DFT results

crystal; space group; case; method; result
SrAgAl; Imm2; -; DFT (r2SCAN); "density ρ 4.90 g cm⁻³; crystal binding energy relative to isolated atoms 3.05 eV per atom; electronic density of states at the Fermi level N(EF) 0.458 per eV per atom"
Re₃Tc₅OsGe; Amm2, no. 38; -; the RPA on the bulk modulus (on r²SCAN's orbitals); RPA bulk modulus 320 GPa
Rb₄K₂CdP₂Te; R3̄m, no. 166; -; hybrid DFT (HSE06); calculated bandgap energy 1.53 eV
BeCN₂; Pnma, no. 62; -; DFT (r2SCAN); "density ρ 2.64 g cm⁻³; E_compound − E_competing phases 49 meV atom⁻¹; crystal binding energy relative to isolated atoms 5.79 eV per atom"
CuRu₂O₆; Pbcn, no. 60; -; r²SCAN+U; "noncollinear stabilization energy relative to the most stable collinear configuration 0.0 meV per magnetic atom; non-collinear energy gain ΔE at fixed cell and atomic positions 0.0 meV per magnetic atom; noncoplanar stabilization energy relative to the most stable coplanar or collinear spin configuration 0.0 meV per magnetic atom; energy lowering from the trial's own spin structure to the most stable one found, whether collinear or non-collinear 0.0 meV per magnetic atom; net magnetic moment per magnetic atom with unconstrained spin directions 0.00 μB; net magnetization after relaxing the spin orientations 0.00 T"
GaTi₂SiN₅; C2/c, no. 15; -; DFT (r2SCAN); average volume per atom 10.5 Å³ per atom
ZnSn2Sb2; C2; -; HSE06+D3; average volume per atom 30.8 Å³ per atom
Sc4Mo2C3O3; P-3m1; -; DFT (r2SCAN); magnetic moment 0.00 μB/atom
manganese ditelluride; Pnnm, no. 58; (110) face; DFT (r2SCAN); work function Φ 5.36 eV
Mn₃B; P2₁/m, no. 11; -; DFT (r2SCAN); average volume per atom 11.6 Å³ per atom
BaTa₅Ni₃; Pbcm, no. 57; -; DFT (r2SCAN); E_f -0.16 eV per atom
Sc₂Ge₂N₄Se; Amm2, no. 38; -; r²SCAN+rVV10; calculated bandgap energy 1.55 eV
BaFe₂N₂; Ibam, no. 72; -; DFT (r2SCAN); E_f -0.44 eV per atom
MoTcBr7; P-1; -; r²SCAN+rVV10; "density ρ 5.15 g cm⁻³; E_compound − E_competing phases 54 meV atom⁻¹; crystal binding energy relative to isolated atoms 3.16 eV per atom"
Sr₂Ga₄Al₂O₁₁; R3̄c, no. 167; -; r²SCANh; magnetic moment 0.00 μB/atom
La₂NiSnS₆; P2₁/c, no. 14; -; r²SCAN+rVV10; average volume per atom 21.5 Å³ per atom